When TaMo (P4/nmm) is calculated with LAK, the heat of formation is -0.13 eV per atom.